Simulation summary

amorphous Ga-Zn-O with Ga:Zn = 1:2, O atom (neighbours Zn at 1.90 Å (which has 4 O), Ga at 1.97 Å (5 O), Zn at 2.02 Å (4 O), Zn at 2.24 Å (4 O)), pristine structure from quench run 2, 1 eV line broadening, absolute energy scale set by the measured peak of ZnO
functional: r²SCAN with a full core hole
remark: such values missed their lab check; a learned potential made the glass
E_onset (O K-edge, σ = 0.25 Mb): 532.23 eV
normalized first moment of the O K-edge XAS spectrum over 528–548 eV: 538.43 eV
1st peak energy in O K-XANES (of 4 peaks): 533.9 eV
photon energy of O K-edge absorption peak 2 of 4: 537.8 eV
energy of the 3rd of 4 peaks in the O K-edge XAS spectrum: 541.8 eV
E_peak (O K-edge XAS, peak 4 of 4): 545.9 eV

amorphous Al2O3 with 7.2 OH per nm², C atom (in a molecule with no bond to the surface; bonded to H, 2 C and Ru; C-C 1.43 to 1.51 Å, C-Ru 2.24 Å; one of 2 alike) of intact adsorbed tricarbonyl(1,3-cyclohexadiene)ruthenium, coverage 0.90 per nm²
functional: r²SCAN+rVV10
remark: one small patch, and a learned potential made the glass; the surface is metastable, as it has a lower form
C-H bond distance: 1.09 Å
height along the surface normal, measured from the adsorbate-free slab's topmost heavy atom: 2.8 Å

amorphous In-Zn oxide (In:Zn = 1:5), Zn atom (bonded to 4 O; 2.02 Å from the defect) at an O vacancy (charge +2; the missing O was bonded to 1 In and 3 Zn; nearest metals Zn at 2.0 Å, Zn at 2.2 Å, Zn at 2.5 Å, In at 2.6 Å and In at 3.3 Å)
functional: LAK on r²SCAN geometries
remark: such values missed their lab check; a learned potential made the glass
QCC C_Q for Zn-67: 26.8 MHz

GaP, Pt in an interstitial position (Ptᵢ)
functional: r²SCAN with HSE06 band edges
remark: a lower state may be missing; spin-orbit coupling matters here, and is left out; less sure for a partly filled d or f shell
trap level E_t − E_v (0/+1): 0.45 eV
trap depth E_c − E_t (0/+1): 1.81 eV

low-density amorphous InGaZnO₄ (4.75 g/cm³), O atom (bonded to 1 In, 1 Ga and 1 Zn; 2.72 Å from the defect) at interstitial H (charge +1; as a hydroxyl; nearest metals Ga at 2.4 Å, Zn at 2.6 Å, In at 2.7 Å, Ga at 3.2 Å and Zn at 3.3 Å)
functional: r2SCAN meta-GGA
remark: such values missed their lab check; a learned potential made the glass; includes a lasting rearrangement of the glass
¹⁷O quadrupole coupling C_Q (eQV_zz/h): 5.11 MHz
quadrupolar asymmetry: 0.66

pristine (101) facet of anatase TiO₂, Cl atom (bonded to Si, and to Ti of the surface; one of 2 alike) of intact adsorbed SiH2Cl2, θ = 0.86 nm⁻²
functional: r²SCAN+rVV10
remark: at best metastable, as a reacted form is lower
Cl-Si bond distance: 2.06 Å
adsorbate–surface Cl–Ti bond length: 2.95 Å
height along the surface normal, measured from the adsorbate-free slab's topmost heavy atom: 1.9 Å

Ti5Si3 (space group P63/mcm), In on Ti's site, the lowest of the inequivalent sites, rich limits set by the pure elements or spontaneous vacancies, ignoring other compounds
functional: r2SCAN meta-GGA
remark: not checked against measurements
dissolution energy of In from bulk In (Ti-rich): 1.90 eV
dissolution energy of In from bulk In (Si-rich): 0.59 eV

gaseous SiF3(iPr-amd), name: (N,N'-diisopropylacetamidinato)trifluorosilane
functional: PBE0-D3(BJ)//ωB97X-D3(BJ)
remark: not checked against measurements; the ion is at best metastable
vertical detachment energy of the anion: 1.39 eV

gaseous Rh(iPr-amd)(C2H4), name: (N,N'-diisopropylacetamidinato)(ethylene)rhodium
functional: G0W0@ωB97X-D3(BJ)//ωB97X-D3(BJ)
remark: not checked against measurements
E_B of occupied level 13 (numbered from the HOMO, degenerate levels grouped): 13.6 eV
E_B of occupied level 14 (numbered from the HOMO, degenerate levels grouped): 13.6 eV
E_B of occupied level 15 (numbered from the HOMO, degenerate levels grouped): 14.2 eV
E_B of occupied level 16 (numbered from the HOMO, degenerate levels grouped): 14.2 eV
E_B of occupied level 17 (numbered from the HOMO, degenerate levels grouped): 14.6 eV
E_B of occupied level 18 (numbered from the HOMO, degenerate levels grouped): 15.1 eV

amorphous In-Ga oxide (In:Ga = 3:1), In atom (bonded to 6 O at 2.11 to 2.45 Å), defect-free, quenched sample 6
functional: r²SCAN with semicore states
remark: such values missed their lab check, which had only other elements; a learned potential made the glass
¹¹⁵In quadrupolar coupling constant C_Q: 210 MHz

Zr–O bond cleavage in Zr(OH)F₂-OZr(OH)₃ (a cluster model of ZrO₂) by HCl in aqueous solution, pathway with the new ligand coordinating to the metal first, 3 additional explicit waters, preformed etchant complex at 1 mol/L
functional: B3LYP-D4/C-PCM
remark: this method missed its lab check; the metal has fewer neighbors than in many solids, so may react far more easily than its film; the metal may hold too few waters; ωB97M-V's barriers on metals are below measured ones; forms with a further bridge, which can be much lower, were left out
ΔG at 25 °C from the lower to the upper of the two points defining the ωB97M-V barrier: 52.0 kJ/mol

hydroxylated hexagonal La2O3(0001), with 10.0 OH per nm², band of the bend of OH bonded to three La (the 3rd highest in wavenumber of 3 such; 2 modes per cell) at the reacting site before the step O-HfCl3* + H2O → O-HfCl2(OH)* + HCl (earlier: HfCl4 binds at O-H and loses Cl as HCl), 1.2 nm² cell
functional: r²SCAN+rVV10
remark: such values missed their lab check in r2SCAN+rVV10; one of several forms of this termination; less sure, as it couples to atoms that were held
lowest harmonic frequency in the band: 575 cm-1
highest harmonic frequency in the band: 579 cm-1

otherwise H-terminated 4H-SiC(0001) with bilayer steps, reaction GeH4(g) → GeH3* + H* (dissociative adsorption) at two neighbouring atoms of a step's edge (bare C and bare C), 2.62 nm² simulation cell
functional: ωB97M-V//r²SCAN+rVV10
remark: r2SCAN+rVV10 missed its lab check on barriers; a spin crossing wasn't calculated; its electronic state is in doubt; the saddle covers only part of the step
activation barrier from the adsorbed state: 0.21 eV
transition-state energy relative to the separated reactants: -0.08 eV
backward reaction barrier: 4.06 eV
overall kinetic barrier (largest cumulative energy climb between any state and a later one): 0.21 eV

GaAs (space group F-43m), Sb on As's site at the Ga core of the 90° Shockley partial, Burgers vector 1/6⟨112⟩, line along ⟨110⟩, glide plane (111), core structure: glide set, with the double-period reconstruction, one defect per 16.0 Å of line
functional: dielectric-dependent r²SCAN hybrid on r²SCAN geometries
remark: the same calculation in r2SCAN missed its lab check in Si
defect–dislocation interaction energy at defect charge q = 0, with attraction counted as positive: 0.43 eV

amorphous Si₃N₄ with 4.3 × 10¹⁴ F/cm² and 4.3 × 10¹⁴ NH/cm², etch step F2(g) → F (on a further H) + F (on a further N), with the surface's N-H parted, which frees HF (the first reaction of F2 near the Si-N back bond of (*N)3SiF), near the site: one N that starts bonded to Si at 1.74, Si at 1.77 and Si at 1.79 Å, 1.16 nm² cell
functional: r²SCAN+rVV10
remark: not checked against measurements; its edge-sharing tetrahedra may be unusually reactive; one patch of a glass that a learned potential made; one site of one small amorphous model; the surface is metastable, as it has a lower form
reaction energy from separated reactants to product: -2.04 eV

ruthenium interfacial diffusion at the coincidence-lattice interface of Rh(111) against O-terminated SiO₂ α-quartz (0001), periodic interface cell with 13:4 surface cells, 13.9° between the lattices, SiO₂ strain -1.5% × -1.5%
functional: GGA-PBEsol
remark: the same calculation in r2SCAN missed its lab check; an idealized interface
total activation energy for diffusion along [1̄01]: 3.05 eV
total activation energy for diffusion along [12̄1]: 3.05 eV